Compound	Space group	Theory	Debye temperature ΘD from the average sound velocity [K]
Ru4SiGe	#31	GGA-PBEsol	450.8